Computed values

Within RPBE, the (010) surface of Y3Ge4 in Cmcm, no. 63 is found to have an energy of oxygen adsorption with the revised Perdew–Burke–Ernzerhof (RPBE) functional of -1.305 eV.

Within RPBE, the (010) surface of Sr2Pd3 in Cmce, no. 64 is found to have an energy of oxygen adsorption with the revised Perdew–Burke–Ernzerhof (RPBE) functional of -1.53 eV, an energy of carbon adsorption with the revised Perdew–Burke–Ernzerhof (RPBE) functional of 2.87 eV and a RPBE adsorption energy difference E_ads(C) − E_ads(O) of 4.40 eV.

PdAu2 in C2/m, no. 12 was studied in RPBE, where its energy of oxygen adsorption with the revised Perdew–Burke–Ernzerhof (RPBE) functional equals 2.13 eV, its adsorption energy of CO calculated with the RPBE functional equals -1.17 eV and its ΔE(*O) − ΔE(*CO) (GGA-RPBE) equals 3.303 eV.

The (010) surface of Pt3Sn2Sb4 in Pbca, no. 61 (slab: large) was studied in RPBE, where its energy of oxygen adsorption with the revised Perdew–Burke–Ernzerhof (RPBE) functional equals 0.86 eV.

Within RPBE, the (102) surface of orthorhombic MoGe2 is found to have an energy of oxygen adsorption with the revised Perdew–Burke–Ernzerhof (RPBE) functional of -0.34 eV, an energy of carbon adsorption with the revised Perdew–Burke–Ernzerhof (RPBE) functional of 2.21 eV and a RPBE adsorption energy difference E_ads(C) − E_ads(O) of 2.55 eV.

The (10-11) surface of CaAl2Si2 in P-3m1 was studied in RPBE, where its energy of oxygen adsorption with the revised Perdew–Burke–Ernzerhof (RPBE) functional equals -0.874 eV.

The (0001) surface of CoIr in P-6m2, no. 187 (slab: large) was studied in RPBE, where its energy of oxygen adsorption with the revised Perdew–Burke–Ernzerhof (RPBE) functional equals -0.27 eV, its adsorption energy of CO calculated with the RPBE functional equals -1.65 eV and its ΔE(*O) − ΔE(*CO) (GGA-RPBE) equals 1.378 eV.

The (0001) surface of FeNb4S8 in P6_3/mmc, no. 194 was studied in RPBE, where its energy of oxygen adsorption with the revised Perdew–Burke–Ernzerhof (RPBE) functional equals 1.29 eV, its adsorption energy of CO calculated with the RPBE functional equals -1.07 eV and its ΔE(*O) − ΔE(*CO) (GGA-RPBE) equals 2.36 eV.